With r²SCAN, we obtain for La3SbO4Cl4 [Pmm2] (at 300 K) a κ_L ∥ a (within one 100 nm grain) of 2.9 W/(m K), a κ_L ∥ b (within one 100 nm grain) of 1.8 W/(m K) and a lattice thermal conductivity κ_L of an individual 100 nm crystallite along the c axis of 0.65 W/(m K).
Calculations on YWN3 [Pm] (at 300 K) with r²SCAN yield a κ_L ∥ a (within one 100 nm grain) of 9.1 W/(m K), a κ_L ∥ b (within one 100 nm grain) of 13 W/(m K) and a lattice thermal conductivity κ_L of an individual 100 nm crystallite along the c axis of 7.7 W/(m K).
With r2SCAN+U, we obtain for TaMnLaSrO6 [Pc, monoclinic] (T/K = 600) a κ_L ∥ a (within one 100 nm grain) of 1.6 W/(m K), a κ_L ∥ b (within one 100 nm grain) of 1.4 W/(m K) and a lattice thermal conductivity κ_L of an individual 100 nm crystallite along the c axis of 1.6 W/(m K).
Calculations on ordered Rb0.5K0.5ZnSb [P-3m1, trigonal] (T/K = 300) with r2SCAN+rVV10 yield a κ_L ∥ a (within one 100 nm grain) of 2.5 W/(m K), a κ_L ∥ b (within one 100 nm grain) of 2.5 W/(m K) and a lattice thermal conductivity κ_L of an individual 100 nm crystallite along the c axis of 0.59 W/(m K).